formula & symmetry & method & orbital magnetic moment of manganese with spins along [−0.60 1 0] [Bohr magnetons] & orbital magnetic moment of manganese with spins along [1 0.05 0] [Bohr magnetons] \\
\hline
TlMnScSe3 & Cmcm & r²SCAN+SOC & 0.023 & 0.022 \\